DFT (PBEsol) run on In7PAs4Sb2 [R3m], neutral As-on-In antisite (AsIn) (site 3 of 7), 42-atom host supercell, chemical potentials taken from the elemental phases (remark: doubtful: it relaxed to a cell whose proportions differ from the given one's by over 8%) finished: formation enthalpy = 1.09 eV
mBEEF run on TaLi7O6 [R3], Pt replacing Li (PtLi) (site 1 of 3), substitution level 1/28 finished: total magnetization of the cell = 1 μB, maximum atom-resolved spin moment = 0.625 μB
r2SCAN meta-GGA run on In2Y6CO [Fm-3m], neutral missing In atom (VIn), 30-atom host supercell, chemical potentials taken from the elemental phases finished: formation enthalpy = 4.77 eV
HISS+SOC run on GaSc4N3 [P63/mmc] finished: DOS within ~0.4 eV of E_F = 0.167 states/eV per atom
DFT-LDA run on Ti4SiC2S [P-6m2] finished: DOS within ~0.4 eV of E_F = 0.368 states/eV per atom
r2SCAN meta-GGA run on Zn2Cd5Te7 [R3m] finished: a = 4.541 angstrom, c lattice constant = 78.33 angstrom
r²SCAN+rVV10 run on W2Ba3O9 [R-3m], Cs replacing Ba (CsBa) (site 2 of 2), substitution level 1/6 finished: total magnetization of the cell = 1 μB, maximum atom-resolved spin moment = 0.171 μB
HSE06 hybrid DFT run on VTi2Zr2C5 [R-3m], Si replacing C (Si_C) (next to 3 Ti and 3 Zr), substitution level 1/20 finished: substitution energy E_sub = 3.20 eV
HSE03 run on Mn2Fe4CoNiPd4 [Pmm2] finished: DOS within ~0.4 eV of E_F = 0.404 states/eV per atom, spin polarisation in the vicinity of the Fermi level = -49.76 %, maximum atom-resolved spin moment = 4.061 μB
HSEsol+SOC run on Ir2Ti2Ca [I4/mmm] finished: DOS within ~0.2 eV of E_F = 0.507 states/eV per atom
r²SCAN+rVV10 run on Cr4Mo3V2 [P-3m1] finished: DOS within ~0.2 eV of E_F = 0.505 states/eV per atom
DFT (PBEsol) run on TbAl2 [Fd-3m] finished: DOS within ~0.4 eV of E_F = 2.404 states/eV per atom, spin polarisation in the vicinity of the Fermi level = -78.13 %, maximum atom-resolved spin moment = 6.049 μB